Benchmark for Dy2MgS4 (Cmc21)

Density: expt.: 5.26 g/cm³ (MnY2S4 type, X-ray) | calculated: PBEsol 5.4 g/cm³; r²SCAN 5.25 g/cm³